First-principles data

HF-induced Si–N bond breaking in water at the Si(NH2)-NH vertex of a Si4(NH)6 cage that represents silicon nitride and carries H at its remaining vertices, 3 further explicit waters, etchant at 1 mol/L, direct path with no adduct by ωB97M-V/SMD//B3LYP-D4 (remark: this method missed its lab check; ωB97M-V's Si-N barriers are far below those from measured etch rates) -> gas-phase electronic term ΔE‡_gas of the Gibbs energy of activation at 25 °C 91.6 kJ/mol, continuum solvation correction ΔΔG_solv to the free-energy barrier at 25 °C -136.3 kJ/mol, zero-point vibrational energy (ZPVE) contribution to the Gibbs energy of activation at 25 °C 8.6 kJ/mol, thermal correction to ΔH‡ at 25 °C (ZPE not included) 4.7 kJ/mol, entropy correction (-TΔS) to the Gibbs activation energy at 25 °C 40.9 kJ/mol
Al5W intermetallic (P6322), vacancy-mediated Al self-diffusion jump, 2.81 Å jump with fractional vector 0.33, 0.67, 0, from the 2b Al site to the 2d Al site by PBEsol + a wind-force scattering model (remark: the same calculation in r2SCAN missed its lab check; its sign is often wrong in transition metals) -> electron-wind coefficient K = Z*_wind ρ for current along the jump (negative for a push along the electron flow) -38 micro-ohm cm
the reaction CH3CH2C(O)CHCHCHC* → CH3CH2C(O)CHCCHC* + H* on Ru(0001) by harmonic transition-state theory on r2SCAN+rVV10//rev-vdW-DF2 (remark: the same calculation in rev-vdW-DF2 missed its lab check on barriers) -> log10 of the forward rate constant in s⁻¹ at 200 °C 10.0, log10 of the forward rate constant in s⁻¹ at 300 °C 10.6, log10 of the forward rate constant in s⁻¹ at 400 °C 11.1, log10 of the backward rate constant in site⁻¹ s⁻¹ at 300 °C and unit coverages 7.3
Mg atom adsorbed on divacancy-defective free-standing graphene by RPBE on r2SCAN+rVV10 geometries (remark: not checked against measurements; a trap on the path costs more to leave; leaving the opening costs more) -> energy barrier for passing through the monolayer from the landing site 0.32 eV
amorphous In-Ga-Zn oxide (In:Ga:Zn = 5:1:3), O atom (neighbours Ga at 1.90 Å (which has 5 O), Zn at 2.16 Å (4 O), In at 2.16 Å (5 O), Zn at 2.17 Å (5 O); 2.49 Å from the defect) at an O vacancy (charge +2; the missing O was bonded to 3 In and 1 Ga; nearest metals In at 2.3 Å, In at 2.3 Å, Ga at 2.5 Å, In at 2.6 Å and In at 3.4 Å) by LAK with a full core hole on r2SCAN geometries (remark: such values missed their lab check; a learned potential made the glass) -> O K-edge onset energy relative to that of the same atom in the defect-free cell -0.12 eV, O K-edge absorption centroid shift relative to the same atom without the defect -0.38 eV
Al_2 cluster on α-Al2O3(0001) hydroxylated with 15.3 bridging OH per nm², unreacted with the surface by r2SCAN+rVV10 (remark: this method missed its lab check) -> energy of the heaped or upright form less the flat-lying form -0.06 eV
InGaZnO4 (amorphous, quench rate = 3 K/ps), O atom (neighbours Ga at 1.97 Å (which has 5 O), In at 2.14 Å (4 O), In at 2.24 Å (6 O), In at 2.42 Å (5 O); 4.18 Å from the defect) at an O vacancy holding one H (charge 0; as H on metal; the missing O was bonded to 2 In, 1 Ga and 1 Zn; nearest metals In at 1.6 Å, Ga at 2.3 Å, Zn at 2.3 Å, In at 2.4 Å and Ga at 3.4 Å) by HSE06 on r2SCAN geometries (remark: not checked against measurements; a learned potential made the glass; it may ionize in a larger cell; this form is never the stable one in HSE06) -> isotropic hyperfine interaction constant of the ¹⁷O nucleus -46.0 MHz, oxygen-17 principal hyperfine parameter A of smallest magnitude -36.5 MHz, principal ¹⁷O HFCC (middle in magnitude) -36.5 MHz, principal value of A(¹⁷O) with the largest magnitude -65.0 MHz
intermediate in the gas-phase formation of TiClI3 and TiCl3I from TiI4 and TiCl4 via ligand exchange, singlet, with both the old and the new bonds by ωB97M-V//ωB97X-D3(BJ) (remark: not checked against measurements) -> enthalpy change from the free reactants at 298 K 25.5 kJ/mol
AlN(10-10), with one NH2 on each top Al and one H on each top N, band of the symmetric N-H stretch of NH2 bonded to Al and Hf (one mode per cell) at the reacting site after the step N-H* + HfCl4 → N-HfCl3* + HCl, 0.9 nm² cell by DFT (PBEsol) (remark: not checked against measurements; the product may have lower forms) -> IR band intensity per simulation cell (electric field along the surface normal) 2.3 km/mol
P42/nmc-phase ZrO2 whose cation sites are 3.12% Y and whose anion sites are 1.56% F, stress-free, one quasi-random Zr31YO63F cell by HSE06 on r2SCAN+rVV10 geometries (remark: the same calculation in r2SCAN+rVV10 missed its lab check) -> ΔE relative to the polar Pca2_1 phase 33.3 meV per formula unit
dissociation of adsorbed AlClI2 into AlI2* and Cl* on Al-terminated θ-CuAl2(001) by rev-vdW-DF2 (remark: this method puts whole depositions too far uphill) -> reaction energy with each species adsorbed separately -0.01 eV
RhF5 adsorbed on Al/Rh-terminated RhAl(110) by rev-vdW-DF2 (remark: this method missed its lab check on binding energies) -> adsorption free energy in the harmonic approximation at 200 °C and 10 Pa -5.91 eV, adsorption free energy in the harmonic approximation at 300 °C and 10 Pa -5.66 eV, adsorption free energy in the harmonic approximation at 400 °C and 10 Pa -5.41 eV
O vacancy in amorphous In–Ga–O with a cation ratio In:Ga of 2:1, mean over samples by r2SCAN meta-GGA (remark: a learned potential made the glass; not checked against measurements) -> percolation barrier for migration, referenced to the deepest site, charge +2 1.26 eV
gaseous FeF2⁺, sextet, cation of: iron difluoride by ωB97X-D3(BJ) -> Hirshfeld charge of the iron atom 1.25 e, q_Hirshfeld per F atom -0.12 e, Hirshfeld spin population ρ_spin(Fe) 4.30, Hirshfeld atomic spin population of each F 0.35
aqueous cleavage of the Si-P bond of SiH2(OH)-PH2 (a cluster model of phosphorus-doped silicon) by OH⁻, 3 further explicit waters, etchant at 1 mol/L, associative path by B3LYP-D4/C-PCM (remark: this method missed its lab check) -> Gibbs free energy at 25 °C of the upper point relative to the lower point (points taken from the ωB97M-V barrier) 60.8 kJ/mol
aqueous cleavage of the B-O bond of [B(OH)F2-OSiH3]⁻ (a cluster model of borosilicate glass) by HF with H3O⁺, 3 further explicit waters, etchant at 1 mol/L, its parts already together, dissociative path by DLPNO-CCSD(T)/CBS//B3LYP-D4 plus ωB97M-V/SMD solvation (remark: this method missed its lab check; the change with temperature is unreliable) -> log10 of the per-bond transition state theory rate in s⁻¹ at 80 °C with 1 M preformed etchant complex 6.5
gas-phase reaction MoOF3 → MoF3 + O by a collision-limit estimate on CCSD(T)//PBE0-D3(BJ) (remark: not checked against measurements) -> log10 of the upper limit to the high-pressure-limit rate constant (s⁻¹) at 200 °C -47.3, log10 of the upper limit to the high-pressure-limit rate constant (s⁻¹) at 300 °C -36.1, log10 of the upper limit to the high-pressure-limit rate constant (s⁻¹) at 400 °C -28.3
amorphous SiO2 surface with 1.4 free OH/nm², etch step (*O)3SiF + HF(g) → (*O)2SiF2 + *OH (HF breaking the Si-O back bond), at the Si that starts bonded to F at 1.58, O at 1.63, O at 1.63 and O at 1.65 Å, whose 1.65 Å bond breaks, 1.45 nm² cell by r2SCAN+rVV10 (remark: one patch of a glass that a learned potential made; one site of one small amorphous model; other bonds change too; the surface is metastable, as it has a lower form) -> Δμz per cell (TS − initial surface, z pointing out of the surface) -0.08 e Å, change in outward dipole moment per cell from the initial surface to the adsorbed products -0.25 e Å
an N dangling bond (backed by two Si and one Ga) near the interface of Si3N4 on the polar faces of Al0.25Ga0.75N, 1.1 Å into the amorphous Si3N4 from interface 1, the metal face, (0001), of Al0.25Ga0.75N against Si3N4, total charge 0, reaction: N-H + H′2 → N-H′ + HH′ by r2SCAN meta-GGA (remark: one path at one site in one model; an end point may not be fully relaxed; the path dips below its start; not checked against measurements) -> relative energy of the initial configuration (zero: neutral passivated defect alone + gaseous H2) 1.94 eV
amorphous indium-gallium oxide (1:5 In:Ga), O atom (bonded to 3 Ga; 3.14 Å from the defect) at an O vacancy (charge +2; the missing O was bonded to 1 In and 3 Ga; nearest metals In at 2.0 Å, Ga at 2.2 Å, Ga at 2.4 Å, Ga at 2.8 Å and Ga at 3.3 Å) by LAK on r2SCAN geometries (remark: such values missed their lab check; a learned potential made the glass; includes a lasting rearrangement of the glass) -> ¹⁷O quadrupolar coupling constant C_Q 6.53 MHz
gaseous PHMe2, name: dimethylphosphine by ωB97M-V//ωB97X-D3(BJ) -> cation relaxation energy (E_relaxed − E_neutral geometry) -0.70 eV
gas-phase reaction Ta(NEtMe)5 + HF → TaF(NEtMe)4 + HNEtMe by ωB97M-V//PBE0-D3(BJ) (remark: not checked against measurements; the reactants first form a complex; the barrier from the reactants' complex may be much higher) -> one-step enthalpic barrier at 298 K, measured from the isolated reactants -21.0 kJ/mol, Δ‡G (one step, 298 K, 1 bar, from separated reactants) 30 kJ/mol, Δ‡G (one step, 500 K, 1 bar, from separated reactants) 64 kJ/mol, Δ‡G (one step, 700 K, 1 bar, from separated reactants) 98 kJ/mol
fragmentation of gaseous BF2(OH)⁺ to BF(OH)⁺ and a neutral F atom by ωB97M-V//ωB97X-D3(BJ) (remark: not checked against measurements) -> D(0 K) 1.90 eV
Mg3Au (P63/mmc), r2SCAN structure by HSE06 hybrid DFT -> ρλ along the a axis at constant λ 12.9 ×10⁻¹⁶ Ω m², ρλ along the c axis at constant λ 20.1 ×10⁻¹⁶ Ω m², resistivity-mean free path product ρλ in the constant-λ approximation (from the orientationally averaged conductivity) 14.7 ×10⁻¹⁶ Ω m²
molybdenum palladium nitride Mo3Pd2N (P4132), r2SCAN structure by HSE06 + Boltzmann transport with a constant relaxation time (remark: the same calculation in r2SCAN missed its lab check on Hall coefficients for a constant mean free path; the mean Hall coefficient's sign depends on the scattering that is assumed) -> ordinary RH at 295 K (low-field limit, negative if electron-like) 5.70 ×10⁻¹⁰ m³/C
otherwise H-covered Si(001)-2×1 with unrebonded SB steps, reaction SiH2CH3* + H* → SiH2* + CH4(g) (elimination from an adsorbed fragment; the group's CH3 leaves with the other site's H) at two neighbouring atoms of a step's edge (Si-SiH2CH3 and Si-H), 4.73 nm² cell by transition-state theory on RPBE//r2SCAN+rVV10 (remark: not checked against measurements) -> lg(k/s⁻¹) at 400 °C -8.4, lg(k/s⁻¹) at 600 °C -3.6, lg(k/s⁻¹) at 800 °C -0.5, lg(k/s⁻¹) at 1000 °C 1.6
bare W(110), surface W atom (bonded to 10 W, and to 2 O of the adsorbate; 0.1 Å above the adsorbate-free surface's top heavy atom; one of 2 alike) beside reacted O3 (split into 3 × O (on W)), coverage 0.88 per nm² by r2SCAN+rVV10 (remark: other products may be lower) -> length of the shortest tungsten–tungsten bond 2.68 angstrom, maximum W–W bond length 3.20 angstrom, d_min(W_surf–O_ads) 2.07 angstrom, max. W-O bond length (substrate-adsorbate) 2.09 angstrom
TiHNCl* → TiNCl* + H* on N/Ti-terminated TiN(100) by harmonic transition-state theory on rev-vdW-DF2 (remark: this method missed its lab check on barriers) -> log10 of the forward rate constant in s⁻¹ at 200 °C -3.6, log10 of the forward rate constant in s⁻¹ at 300 °C -0.6, log10 of the forward rate constant in s⁻¹ at 400 °C 1.5, log10 of the backward rate constant in site⁻¹ s⁻¹ at 300 °C and unit coverages 9.4
hydroxylated hexagonal La2O3(0001) at a coverage of 10.0 OH per nm², reaction O-H* + AlMe2(OiPr) → O-AlMe(OiPr)* + CH4 (first ligand exchange), 1.20 nm² cell by RPBE//r2SCAN+rVV10 (remark: not checked against measurements) -> adsorption energy prior to reaction, negative for binding -1.05 eV, net reaction energy including product desorption, from separated reactants to separated products -2.40 eV, overall reaction energy at the best site found, separated reactants to separated products -2.38 eV, reaction energy from separated reactants to adsorbed products, before desorption -2.22 eV, E_des of the gaseous product -0.18 eV
4H-SiC (P63mc), O on C's site next to a vacancy of Si, in its lowest form at each charge by r2SCAN meta-GGA (remark: not checked against measurements) -> relaxation volume (charge state -1, electron reservoir at the VBM) -0.1 Å^3, relaxation volume for q = -1, EF at the CBM -0.5 Å^3, dΔE_f/dε for (001) in-plane biaxial strain (positive in tension), q = -1, εF = 0 at the VBM 29 meV/%, strain derivative of the defect formation energy for uniaxial stress along [100] (tensile strain positive), charge state -1, EF at the VBM, minimum over defect orientations -19 meV/%, max ∂E_form/∂ε for [100] uniaxial stress, tension positive, maximum taken over orientations, charge state q = -1, εF = VBM 65 meV/%
the gas-phase reaction TaCl5 → TaCl4 + Cl by optB88-vdW//PBE0-D3(BJ) -> reaction enthalpy at 298 K 370.4 kJ/mol
Si-O bond-breaking step in the aqueous etch of Si(CH3)(OH)2-OSiH3 (cluster model of an organosilicate low-k dielectric) by water aided by ethylenediamine, 3 further explicit waters, etchant at 1 mol/L, associative path by LC-ωPBE-D3(BJ)/SMD//B3LYP-D4 (remark: this method missed its lab check) -> maximum Gibbs energy rise from the reactants or any minimum to a later transition state at 25 °C 62.2 kJ/mol, log10 of the Eyring rate constant per bond (s⁻¹) at 25 °C and 1 M etchant 1.9